Calculated properties

We ran HSE06 ΔSCF on r2SCAN+rVV10 geometries on a C atom (bonded to 3 H and Al; one of 2 alike) of intact adsorbed AlMe2Cl on amorphous SiO2 bearing 4.1 silicon-bound CH3 groups per square nanometer (coverage 0.69 per nm²) (remark: not checked against measurements; one small patch, and a learned potential made the glass) and found that its C 1s XPS chemical shift vs. gas-phase Al(CH3)2Cl (its C bonded to 3 H and Al) is -2.08 eV.